DFT results

antiperovskite Na3HTe by DFT (r2SCAN) -> crystal density 3.12 g cm⁻³, energy relative to the most stable decomposition products -8 meV atom⁻¹, cohesive energy of the solid 2.37 eV per atom
orthorhombic NaCu2S2 [Pnnm] by r²SCAN+rVV10 -> crystal density 3.99 g cm⁻³, energy relative to the most stable decomposition products 61 meV atom⁻¹, cohesive energy of the solid 3.69 eV per atom, D(EF) 0.42 per eV per atom